Calculated properties

Compound & System & Theory & Remark & ²⁹Si isotropic hyperfine coupling constant [MHz] & ²⁹Si anisotropic HFCC A_aniso (A∥ = A_iso + 2A_aniso) [MHz] \\
\hline
diamond cubic silicon & germanium–vacancy pair (Ge_Si–V_Si), charge -1, spin 3/2, about C3v symmetry, nucleus: Si with 4 Si at 2.36 to 2.37 Å, 2.36 Å from the atom with the most spin, mean of 6 alike & HSE06 & the ground state is unsure; the isotropic part lacks core polarization & -3.78 & -1.30 \\